DFT results

| compound | symmetry | case | functional | remark | result |
|---|---|---|---|---|---|
| CoAgCu6 | Pmm2 | - | HSE | - | near-Fermi-level density of states (DOS, window half-width ≈ 0.4 eV) 0.284 states/eV per atom; maximum site-projected spin moment 2.039 μ_B |
| C20H20F6O4PS12 | P-1 | under uniaxial strain of -1.5% in the [010] direction | r2SCAN+D3(BJ) | - | near-Fermi-level density of states (DOS, window half-width ≈ 0.4 eV) 0.067 states/eV per atom |
| Hf4NbS8Te2 | P3m1 | +1% uniaxial strain along [11-20] | r2SCAN+rVV10 | - | near-Fermi-level density of states (DOS, window half-width ≈ 0.4 eV) 0.286 states/eV per atom; strain energy 0.819 meV per atom; axial stress under uniaxial loading (tensile positive) 1.179 GPa |
| YGa12 | Fm-3m | - | LDA | - | near-Fermi-level density of states (DOS, window half-width ≈ 0.4 eV) 0.215 states/eV per atom |
| Na2ScRuO6 | P4/mmm | P4/mmm ordering, 67% unlike pairs | OFR2 | - | near-Fermi-level density of states (DOS, window half-width ≈ 0.4 eV) 0.399 states/eV per atom; spin polarisation in the vicinity of the Fermi level 36.26 %; maximum site-projected spin moment 0.410 μ_B |
| V5Ge3 | P6_3/mcm | under uniaxial strain of +1% in the [1-100] direction | r²SCAN | doubtful | near-Fermi-level density of states (DOS, window half-width ≈ 0.4 eV) 0.693 states/eV per atom; spin polarisation in the vicinity of the Fermi level 14.65 %; maximum site-projected spin moment 1.151 μ_B; strain energy 0.889 meV per atom; axial stress under uniaxial loading (tensile positive) 2.333 GPa |
| GeSi10C3 | R3m | - | SOGGA | - | near-Fermi-level density of states (DOS, window half-width ≈ 0.4 eV) 0.159 states/eV per atom |
| HfZrAg | P4/nmm | - | SG4 | - | near-Fermi-level density of states (DOS, window half-width ≈ 0.4 eV) 0.680 states/eV per atom |
| Ti3GeN2 | P6_3/mmc | (11-20) biaxial strain, ε = -2.25% | MS0 | - | near-Fermi-level density of states (DOS, window half-width ≈ 0.4 eV) 0.427 states/eV per atom |
| In3Ga3NSb5 | Pmm2 | - | HSE | - | near-Fermi-level density of states (DOS, window half-width ≈ 0.4 eV) 0.363 states/eV per atom |
| TaVAl6 | P4/mmm | - | GGA-PBEsol | - | near-Fermi-level density of states (DOS, window half-width ≈ 0.4 eV) 0.244 states/eV per atom |
| RuRhNi2Cu8 | I4/mmm | - | LDA | - | near-Fermi-level density of states (DOS, window half-width ≈ 0.4 eV) 0.919 states/eV per atom; maximum site-projected spin moment 0.002 μ_B |